Simulation summary

Crystal & Space group & System & Theory & Work function φ [eV] \\
\hline
RuCo5Ni & R3m & (11-20) surface, 5.0 Å film & r²SCAN & 4.4 \\
V2CuGa & P21/m & (010) surface, 9.4 Å film & GGA-PBEsol & 4.1 \\